the gas-phase dissociative ionization e⁻ + Cu(NEtMe) → Cu⁺ + NEtMe + 2 e⁻ | PBE0-D3(BJ)//ωB97X-D3(BJ) (remark: not checked against measurements) | thermochemical threshold energy at 0 K: 9.73 eV
c-elemental silicon, H_i–Pd_Si center, charge -1, C1 but nearly Cs symmetry, local vibrational mode: the only one, mainly a stretch of Pd-H | HSE06 at r²SCAN's lattice (remark: the structure may be metastable in r2SCAN; the ground state's spin is unsure) | harmonic wavenumber (64-site cell, one k-point): 1879 cm-1
zinc-blende SiGe in F-43m, B_i defect, an ordered alloy, net spin 1 μB at charge 0 and 0 μB at charge -1, in a metastable form at charge -1 | r2SCAN meta-GGA (remark: one charge is never the lowest (negative U); a lower electronic state was found; such values missed their lab check) | emission width at 0 K (hole capture at charge -1): 0.11 eV
reconstructed clean β-Si3N4(0001) surface after replacement of 2.7 N atoms per nm² with 3 F each, 1.50 nm² cell | r²SCAN+rVV10 (remark: a rebuilt layer, which a real surface needn't reach; this coverage is unstable against its neighbours, or a lower structure was missed) | number of broken back bonds in the cell: 2
substitutional N at the Ir site 4.4 Å below the Al/Ir-terminated IrAl(110) surface, N relaxes off the site | rev-vdW-DF2 | height of N above the clean surface's top atoms: -3.51 Å | displacement of N from the lattice site: 1.25 Å | distance from N to the nearest Al: 1.97 Å | distance from N to the nearest Ir: 2.09 Å | Bader charge of N: -1.99 e | largest displacement of a host atom: 0.37 Å
Mo_2 cluster supported on a MoSe2 monolayer, unreacted with the surface | rev-vdW-DF2 (remark: the same calculation in r2SCAN+rVV10 missed its lab check; rests on an intact structure that is metastable against reacting with the surface) | energy of the heaped or upright form less the flat-lying form: 0.25 eV
adsorbate-free Mo (110) facet, surface Mo atom (bonded to 10 Mo, and to Cl of the adsorbate; level with the adsorbate-free surface's top heavy atom; one of 6 alike) beside reacted SOCl2 (split into S (on Mo), O (on Mo) and 2 × Cl (on Mo)), coverage 0.89 per nm² | RPBE ΔSCF on r²SCAN+rVV10 geometries (remark: other products may be lower) | core-level Mo 3d5/2 binding energy (from the Fermi level, calibrated to one measured line): 227.72 eV | core-level Mo 3d5/2 binding-energy shift (relative to the substrate's own line): -0.17 eV
dissociation of rearranged SbHBr2⁺ into SbBr2⁺ and H in the gas phase | ωB97M-V//ωB97X-D3(BJ) (remark: not checked against measurements) | dissociation energy at 0 K: 1.70 eV
4H-carborundum, Li_C defect, 4H polytype, quasi-cubic (k) C site, charge +3, Li relaxed off the site, like an interstitial beside a vacancy, no free-carrier scattering, 1e20 defects/cm³, averaged over directions | HSE06 (partly with r²SCAN force constants) + T-matrix and Boltzmann transport (remark: the same calculation in r2SCAN missed its lab check on dopants that give free carriers; the defect's scattering is probably a little low; from a small supercell, whose images affect the defect strongly) | lattice thermal conductivity at 300 K (free paths limited by boundaries to 20 nm): 23.9 W/(m K) | lattice thermal conductivity at 300 K (free paths limited by boundaries to 100 nm): 47.8 W/(m K) | lattice thermal conductivity at 300 K (free paths limited by boundaries to 1000 nm): 79.6 W/(m K)
pristine monoclinic ZrO2(-111), surface Zr atom (bonded to 6 O and 2 H, and to B of the adsorbate; 1.3 Å below the adsorbate-free surface's top heavy atom) beside reacted B2H6 (rearranged), coverage 0.75 per nm² | r²SCAN ΔSCF on r²SCAN+rVV10 geometries (remark: its lab check passed, but had no case like this; other products may be lower; less sure for a transition metal in a compound) | core-level Zr 3d5/2 binding-energy shift (relative to the substrate's own line): 0.07 eV | initial-state part of the Zr 3d5/2 shift (relative to the substrate's own line): 0.05 eV | final-state (screening) part of the Zr 3d5/2 shift (relative to the substrate's own line): 0.02 eV
Ru(0001) bearing 1.0 terrace F per nm², etch step *RuF + *F → RuF2(g) (the Ru is an adatom, and takes F from the terrace), 1.01 nm² cell | r²SCAN+rVV10 (remark: not checked against measurements; a higher saddle may lie on the way; the open-shell product is less sure) | overall barrier (largest rise from any state to a later one, desorption included): 4.26 eV
alpha-aluminium oxide in R-3c, Si_O defect | DD-RSH-CAM | zero phonon line (hole capture at charge +3): 5.66 eV | relaxation energy (hole capture at charge +3): 1.51 eV | mean phonon energy (hole capture at charge +3): 86 meV | lower bound on the Huang Rhys factor (hole capture at charge +3): 17.6 | classical barrier to nonradiative capture (hole capture at charge +3): 2.85 eV | emission peak if radiative (hole capture at charge +3): 4.15 eV